First-principles data

diamond cubic Si (Fd-3m), Se on Si's site next to interstitial O, charge +1, spin 1/2, about Cs symmetry, nucleus: Si with 3 Si at 2.33 to 2.35 Å and 1 Se at 2.59 Å, with the most spin, mean of 2 alike by HSE (remark: probably depends on the cell's size; the isotropic part lacks core polarization) → principal ²⁹Si hyperfine value (smallest in size) -34.8 MHz, principal ²⁹Si hyperfine value (middle in size) -35.1 MHz, principal ²⁹Si hyperfine value (largest in size) -88.3 MHz